First-principles data

Crystal, System, Functional, Remark, Result
AlF3* → AlF2* + F* on Mo(110), -, optB88-vdW//rev-vdW-DF2, the same calculation in rev-vdW-DF2 missed its lab check, Ea from the adsorbed reactant 0.53 eV; apparent activation energy relative to the gas-phase reactant -1.45 eV
RuCl2(CO)3* → RuCl(CO)3* + Cl* on Ru(0001), -, rev-vdW-DF2, this method missed its lab check; it probably has a faster way to split; further bonds break past the saddle, Ea from the adsorbed reactant 0.03 eV; apparent activation energy relative to the gas-phase reactant -4.81 eV
elementary step *H2O2 → 2 *OH on Rh(111) in the presence of 6.0 preadsorbed CH3C species per nm², lateral cell area: 1.01 nm², rev-vdW-DF2, this method missed its lab check on clean surfaces' barriers, Ea from the adsorbed reactant 0.12 eV; reverse barrier referenced to the products adsorbed separately 2.53 eV